First-principles data

Within r2SCAN molecular dynamics, the Sb primary knock-on atom (PKA) in AlSb in F-43m, #216 (struck atom bonded to 4 Al, 14.3 eV transferred, single event, 144 atoms per cell, 0 K, initial momentum along [1 0.08 0.09], 55° off the direction to a bonded atom, Al lying 4.9 Å downrange at a lateral offset of 1.6 Å) is found to have a time of maximum potential energy of 219.2 fs, a distance between the recoiling atom and its original site at the time of maximum PE of 4.19 Å, a minimum Al–Al distance reached in the cell of 2.44 Å, a shortest Al-Sb interatomic distance in the supercell during the trajectory of 2.28 Å and a minimum Sb–Sb distance reached in the cell of 2.55 Å.